Calculated properties

Task: estimate the HSE06 hybrid DFT result for SnOF₂ (Immm).
Answer: magnetic moment 0.0 μ_B/atom